Computed values

WC predicts that a Ge-for-In substitution (next to 4 As) in In2Ga5P2As5 (P1, #1) (1/4 substitution) (remark: doubtful: it includes the strain energy of another functional's geometry) has a substitution energy of 0.90 eV.
r²SCAN gives a Mn-for-Pd substitution in Pd2In3 intermetallic (P-3m1, #164) (1/12 substitution) a substitution energy of 1.44 eV.
PET-OMat-S (machine-learned potential) gives a Cd-for-Au substitution in KAuC2 (potassium gold carbide) (P4/mmm, #123) (1/8 substitution) a substitution energy of 0.87 eV.
r2SCAN+rVV10 gives a Zn-for-Ga substitution (14-fold site) in Rh2NiGa3 intermetallic (P4/mmm, #123) (1/12 substitution) a substitution energy of 0.02 eV.
HSE06 predicts that a Fe-for-Co substitution in Ta2Co intermetallic (I4/mcm, #140) (1/8 substitution) has a substitution energy of 1.13 eV.
r²SCAN predicts that a Zn-for-In substitution in Ag3In intermetallic (C2/m, #12) (1/8 substitution) has a substitution energy of 0.20 eV.
optB88-vdW gives a Nb-for-vanadium substitution (site 2 of 8) in V2IrCoGe2 (vanadium iridium cobalt germanide) (Pm, #6) (1/16 substitution) (remark: doubtful: it includes the strain energy of another functional's geometry) a substitution energy of -0.21 eV.
r²SCAN gives a N-for-O substitution (next to 1 Nb) in ZrNbO4F (P2221, #17) (1/16 substitution) a substitution energy of 5.29 eV.